DFT results

* Tl2PdCl6 (space group Fm-3m, No. 225): LDA (remark: doubtful) mh* (harmonic average over directions) 1.769 m_e
* Hg3Zn3Cd2S2Te6 (space group C2, No. 5): r²SCAN mh* (harmonic average over directions) 0.152 m_e, mixing energy relative to CdHg3STe3 and CdZn3STe3 in the Pmm2 structure 1.125 meV atom⁻¹
* NbYN2O (space group Pmc21, No. 26): LAK (remark: doubtful) mh* (harmonic average over directions) 1.535 m_e
* GaZn2NaO4 (space group I-42m, No. 121): GGA-PBEsol mh* (harmonic average over directions) 0.671 m_e, G_Hill 34.65 GPa, E_VRH 94.38 GPa, elastic stiffness constant C11 165.6 GPa, elastic stiffness constant C12 101.5 GPa, elastic stiffness constant C13 106.4 GPa
* Tl2SeSO4F2 (space group Pm): EV93 (remark: doubtful) mh* (harmonic average over directions) 2.369 m_e
* Ba2SiSeS4 (space group Cm): MVS mh* (harmonic average over directions) 0.906 m_e
* In2MgPo4 (space group I-42m, No. 121): r²SCAN mh* (harmonic average over directions) 0.101 m_e
* La2NiTiO6 (space group P21/c): optPBE-vdW (remark: doubtful) mh* (harmonic average over directions) 0.997 m_e
* RbClF (space group I4/mmm): LDA (remark: doubtful) mh* (harmonic average over directions) 3.635 m_e
* Ga3AlIn3P2As5 (space group Cm, No. 8): r²SCAN+D3(BJ)-ATM mh* (harmonic average over directions) 0.162 m_e, mixing energy relative to In3Al4P2As5 and In3Ga4P2As5 in the Cm structure 0.516 meV atom⁻¹
* ZrBrCl (space group R3m), sheet, 2 layers: r²SCAN mh* (harmonic average over directions) 0.452 m_e
* CaSnGe3O9 (space group C2): r²SCAN (remark: doubtful) mh* (harmonic average over directions) 4.239 m_e
* SrAs2Se4 (space group P1, No. 1): GGA-PBEsol mh* (harmonic average over directions) 0.760 m_e, G_Hill 6.71 GPa, E_VRH 18.02 GPa, maximum zone-centre vibrational frequency of the computational cell 271.6 cm-1, Poisson's ratio νH in the Hill approximation 0.343, longitudinal sound velocity vl (polycrystalline) 2.442 km/s
* CaAg2Se2 (space group P-3m1): LDA mh* (harmonic average over directions) 0.156 m_e
* ordered Rb0.8K0.2I (space group I4/mmm, No. 139): r²SCAN+SOC mh* (harmonic average over directions) 1.158 m_e
* NaAg2AsO4 (space group I-42m): HISS (remark: doubtful) mh* (harmonic average over directions) 2.946 m_e